{"compound": "Ca₂MgAs₂", "space_group": "Cmc2₁, #36", "method": "r2SCAN+rVV10", "gravimetric heat capacity at constant volume (298 K) [J g⁻¹ K⁻¹]": 0.459}
{"compound": "NaCuO", "space_group": "I4/mmm, #139", "method": "r²SCAN", "gravimetric heat capacity at constant volume (298 K) [J g⁻¹ K⁻¹]": 0.616}
{"compound": "Ba2ZnSc(BO3)3", "space_group": "P-1", "method": "r²SCAN", "gravimetric heat capacity at constant volume (298 K) [J g⁻¹ K⁻¹]": 0.478}
{"compound": "Li₇NbO₆", "space_group": "R3, #146", "method": "r²SCAN", "gravimetric heat capacity at constant volume (298 K) [J g⁻¹ K⁻¹]": 1.05}
{"compound": "SrMgB₂O₅", "space_group": "P2₁/c, #14", "method": "r²SCAN", "gravimetric heat capacity at constant volume (298 K) [J g⁻¹ K⁻¹]": 0.660}
{"compound": "EuVO4", "space_group": "I41/a", "method": "r²SCAN", "gravimetric heat capacity at constant volume (298 K) [J g⁻¹ K⁻¹]": 0.422}
{"compound": "PtSiS", "space_group": "Pca2₁, #29", "method": "r²SCAN", "gravimetric heat capacity at constant volume (298 K) [J g⁻¹ K⁻¹]": 0.249}
{"compound": "K3GdV2O8", "space_group": "P21/m", "method": "r²SCAN", "gravimetric heat capacity at constant volume (298 K) [J g⁻¹ K⁻¹]": 0.546}
{"compound": "MgNiGeO4", "space_group": "Imma", "method": "r2SCAN+U", "gravimetric heat capacity at constant volume (298 K) [J g⁻¹ K⁻¹]": 0.575}
{"compound": "MnAlF₅", "space_group": "C2/c, #15", "method": "r2SCAN+U", "gravimetric heat capacity at constant volume (298 K) [J g⁻¹ K⁻¹]": 0.790}
{"compound": "La₃AgSnSe₇", "space_group": "P6₃, #173", "method": "r2SCAN+rVV10", "gravimetric heat capacity at constant volume (298 K) [J g⁻¹ K⁻¹]": 0.241}
{"compound": "YVO₃", "space_group": "C2/c, #15", "method": "r2SCAN+U", "gravimetric heat capacity at constant volume (298 K) [J g⁻¹ K⁻¹]": 0.517}
{"compound": "PdPtTeO₆", "space_group": "P3̄1c, #163", "method": "r²SCAN", "gravimetric heat capacity at constant volume (298 K) [J g⁻¹ K⁻¹]": 0.314}
{"compound": "Sr₃MnTiO₇", "space_group": "I4mm, #107", "method": "r2SCAN+U", "gravimetric heat capacity at constant volume (298 K) [J g⁻¹ K⁻¹]": 0.507}
{"compound": "Na2ZnCl4", "space_group": "Pnma", "method": "r²SCAN", "gravimetric heat capacity at constant volume (298 K) [J g⁻¹ K⁻¹]": 0.653}
{"compound": "RhRuF6", "space_group": "R-3", "method": "r²SCAN", "gravimetric heat capacity at constant volume (298 K) [J g⁻¹ K⁻¹]": 0.503}
{"compound": "In₂SnTeO₈", "space_group": "Cmmm, #65", "method": "r²SCAN", "gravimetric heat capacity at constant volume (298 K) [J g⁻¹ K⁻¹]": 0.370}
{"compound": "Sn2TeAt2", "space_group": "R-3m", "method": "r2SCAN+rVV10", "gravimetric heat capacity at constant volume (298 K) [J g⁻¹ K⁻¹]": 0.157}
{"compound": "RbGaSbH", "space_group": "P3m1, #156", "method": "r2SCAN+rVV10", "gravimetric heat capacity at constant volume (298 K) [J g⁻¹ K⁻¹]": 0.284}
{"compound": "LaAgSnSe₃", "space_group": "P2₁/m, #11", "method": "r2SCAN+rVV10", "gravimetric heat capacity at constant volume (298 K) [J g⁻¹ K⁻¹]": 0.242}
{"compound": "Hf₇TiO₁₆", "space_group": "P1̄, #2", "method": "r²SCAN", "gravimetric heat capacity at constant volume (298 K) [J g⁻¹ K⁻¹]": 0.289}
{"compound": "cesium hexachlorocerate(IV) (Cs₂CeCl₆)", "space_group": "P3̄m1, #164", "method": "r2SCAN+rVV10", "gravimetric heat capacity at constant volume (298 K) [J g⁻¹ K⁻¹]": 0.349}
{"compound": "SrNi₂V₂O₈", "space_group": "R3̄, #148", "method": "r2SCAN+U", "gravimetric heat capacity at constant volume (298 K) [J g⁻¹ K⁻¹]": 0.559}
{"compound": "LuNbO4", "space_group": "P2/c", "method": "r²SCAN", "gravimetric heat capacity at constant volume (298 K) [J g⁻¹ K⁻¹]": 0.341}